{"formula": "ordered Mg0.5Zn0.5O", "sg": "No. 26", "case": "C-for-O substitution, an ordered alloy, on the 2a site with 2 Mg + 2 Zn neighbours at a mean 1.98 Å", "xc": "HSE06", "remark": "an unsure finite-size correction; the host's gap may be too narrow", "transition level ε(6+/4+) measured from the VBM [eV]": 0.59, "transition level ε(6+/4+) measured down from the CBM [eV]": 3.28}
{"formula": "Si2CN4 (silicon carbodiimide nitride)", "sg": "No. 41", "case": "interstitial Mo atom", "xc": "HSE06", "remark": "a lower state may be missing; less sure for a partly filled d or f shell; a charge may not be stable; the carriers may be the host's own; the host's gap may be too narrow; this method missed its lab check", "transition level ε(2-/3-) measured from the VBM [eV]": 5.35, "transition level ε(2-/3-) measured down from the CBM [eV]": 0.43, "transition level ε(3-/4-) measured from the VBM [eV]": 5.45, "transition level ε(3-/4-) measured down from the CBM [eV]": 0.33}